Calculated properties

| Crystal | Case | Functional | Remark | Result |
|---|---|---|---|---|
| freestanding (101)-oriented monoclinic ZrO2 (P21/c) thin film with a thickness of 7 cation layers | adsorbate-free | r2SCAN+rVV10 | not checked against measurements | cation-plane spacing d(1–2), numbered from the outermost plane, mean of top and bottom 1.246 Å; cation-plane spacing d(2–3), numbered from the outermost plane, mean of top and bottom 1.978 Å; cation-plane spacing d(3–4), numbered from the outermost plane, mean of top and bottom 1.659 Å |
| unsupported 5-cation-layer HfO2 (101) slab cleaved from the tetragonal P42/nmc phase | indices w.r.t. 3.6×3.6×5.2 Å cell, O swapped for 2 F on both sides, 2× per side per 45 Å² | r2SCAN+rVV10 | not checked against measurements; it may have no barrier to the lower form; only metastable | cation-plane spacing d(1–2), numbered from the outermost plane, mean of top and bottom 3.023 Å; cation-plane spacing d(2–3), numbered from the outermost plane, mean of top and bottom 2.977 Å |
| freestanding Hf0.5Zr0.5O2 membrane with (110) faces and 16 cation layers, derived from the polar oIII polymorph (Pca2_1) | bare faces, alternately stacked Hf and Zr planes, polar direction parallel to c | r2SCAN+rVV10 | not checked against measurements | cation-plane spacing d(1–2), numbered from the outermost plane, mean of top and bottom 1.304 Å; cation-plane spacing d(2–3), numbered from the outermost plane, mean of top and bottom 2.217 Å; cation-plane spacing d(3–4), numbered from the outermost plane, mean of top and bottom 1.506 Å; cation-plane spacing d(4–5), numbered from the outermost plane, mean of top and bottom 2.094 Å; cation-plane spacing d(5–6), numbered from the outermost plane, mean of top and bottom 1.562 Å; cation-plane spacing d(6–7), numbered from the outermost plane, mean of top and bottom 2.066 Å |
| (001) slab in vacuum with 6 cation layers cleaved from bulk θ-Al2O3 (space group C2/m) | indexed with a = 11.8 Å, b = 2.9 Å, c = 5.6 Å, (2×1) slab, each surface with 2 adsorbed H2O per 34 Å² | r2SCAN+rVV10 | not checked against measurements | cation-plane spacing d(1–2), numbered from the outermost plane, mean of top and bottom 2.606 Å; cation-plane spacing d(2–3), numbered from the outermost plane, mean of top and bottom 2.840 Å; cation-plane spacing d(3–4), numbered from the outermost plane, mean of top and bottom 2.608 Å |